Simulation summary

## Mn3Sn2 [Pnma], -2.25% (001) biaxial strain
PBEsol results
magnetic moment: 1.25 μB per atom